Task: estimate the N12 result for the (100) surface plane of Cu2GeS3 in Imm2 (5.6 Å thick).
Answer: ionisation energy 4.99 eV

Q: What does HSE06+D3 give for a two-dimensional crystal of H2P2ZrO6 in P-3 (1-layer)?
A: The ionisation energy is 7.77 eV.

Task: estimate the LDA result for the (100) surface plane of gallium aluminum arsenide GaAl2As3 in Pmn2_1 (6.0 Å thick).
Answer: ionisation energy 5.34 eV

Q: What does HSE06 give for the (010) surface plane of cesium potassium bromide CsK2Br3 in Immm (6.9 Å thick)?
A: The ionisation energy is 6.57 eV.